Calculated properties

crystal; system; functional; remark; adsorption energy relative to that on the clean surface (positive = destabilized) [eV]
MoCl5 adsorbed on Mo(110) already carrying 3.6 C2H5 adsorbates per square nanometre; 1.12 nm² surface supercell; optB88-vdW//rev-vdW-DF2; "the same calculation in rev-vdW-DF2 missed its lab check on clean surfaces; the layer rearranges into a higher form than its reference, and a lower one may exist; it may split as it lands; an adsorbed state may be short-lived"; 0.30